Calculated properties

Al<sub>3</sub>SbP<sub>2</sub> (001) surface [P-42<sub>1</sub>m, #113] / r2SCAN+rVV10 / surface energy: 0.98 J/m2
Ni<sub>3</sub>Al<sub>2</sub>Si<sub>3</sub> (010) surface [Pmmn, #59], NSP calculation / r²SCAN / surface energy: 1.60 J/m2
Ta<sub>35</sub>WN<sub>18</sub> (201) surface [Cm, #8] / r²SCAN / surface energy: 2.94 J/m2
K<sub>2</sub>Hf<sub>6</sub>N<sub>3</sub>S<sub>6</sub> (0001) surface [P-31m, #162] / r²SCAN / surface energy: 0.37 J/m2
CsThCuPo<sub>3</sub> (100) surface [P2<sub>1</sub>/m, #11] / r2SCAN+rVV10 / surface energy: 0.26 J/m2
LiCu<sub>2</sub>Se<sub>2</sub> (111) surface [P-42<sub>1</sub>m, #113] / r²SCAN / surface energy: 0.43 J/m2
wolframite-type GaTaO4 [P2/c], (010) surface / r²SCAN / surface energy: 0.91 J/m2
ZrNbC2 [Fd-3m], (100) surface / r²SCAN / surface energy: 1.61 J/m2
CuHgSiPS<sub>2</sub> (110) surface [C222<sub>1</sub>, #20] / r²SCAN / surface energy: 0.38 J/m2
KBa<sub>7</sub>Sb<sub>3</sub>Te<sub>3</sub> (01-12) surface [R3, #146] / r2SCAN+rVV10 (remark: perhaps lowered by a distortion) / surface energy: 0.57 J/m2
Li<sub>6</sub>O<sub>2</sub>Te (001) surface [Pnma, #62] / r²SCAN / surface energy: 0.69 J/m2
D019 WIr<sub>3</sub> (0001) surface / r²SCAN / surface energy: 2.78 J/m2
HfNb<sub>3</sub>Re<sub>2</sub>B<sub>4</sub> (011) surface [Amm2, #38] / r²SCAN / surface energy: 3.55 J/m2
Hf6Ti3C2N6 [P-31m], (2-1-12) surface / r²SCAN / surface energy: 1.67 J/m2
BaLaCuS<sub>3</sub> (101) surface [Pnma, #62] / r²SCAN / surface energy: 0.56 J/m2
ordered NiGe<sub>0.75</sub>Si<sub>0.25</sub> (012) surface [P2<sub>1</sub>/m, #11], NSP calculation / r²SCAN / surface energy: 1.39 J/m2
Sc<sub>3</sub>Ni<sub>2</sub>Ga<sub>9</sub> (001) surface [Immm, #71], NSP calculation / r²SCAN / surface energy: 1.19 J/m2
hP16-WB<sub>3</sub> (10-13) surface / r²SCAN / surface energy: 3.47 J/m2
Bi3AsTe3 [P21/m], (001) surface / r2SCAN+rVV10 / surface energy: 0.26 J/m2
Pt4AgAu [C2/m], (001) surface / r²SCAN / surface energy: 0.92 J/m2
L21 Ru<sub>2</sub>VGa (311) surface / r2SCAN+rVV10 / surface energy: 3.43 J/m2
Cu<sub>2</sub>GaAlS<sub>4</sub> (100) surface [I-4, #82] / r²SCAN / surface energy: 0.99 J/m2
Ta<sub>3</sub>MoNi<sub>2</sub> (131) surface [Fmm2, #42], NSP calculation / r²SCAN / surface energy: 2.79 J/m2
CdTe3 [P-3m1], (10-14) surface / r2SCAN+D4 (remark: perhaps lowered by a distortion) / surface energy: 0.14 J/m2
NdCuO3 [Pbcm], (100) surface / r²SCAN / surface energy: 1.01 J/m2
NiP (010) surface [Pbca, #61], NSP calculation / r²SCAN / surface energy: 0.95 J/m2
GaB<sub>4</sub>As<sub>5</sub> (112) surface [C2, #5] / r2SCAN+rVV10 / surface energy: 1.35 J/m2
Sr<sub>3</sub>GeO (10-10) surface [P6<sub>3</sub>/mmc, #194] / r²SCAN / surface energy: 0.77 J/m2
TaNi2 [I4/mmm], (110) surface, no spin / PBEsol / surface energy: 2.40 J/m2
Zn<sub>6</sub>O<sub>5</sub>F<sub>2</sub> (001) surface [I-4m2, #119] / r²SCAN / surface energy: 0.12 J/m2
Zn3BN3 [P63/m], (10-11) surface / r²SCAN / surface energy: 1.16 J/m2
MgTe<sub>2</sub>O<sub>5</sub> (111) surface [Pbcn, #60] / r²SCAN / surface energy: 0.45 J/m2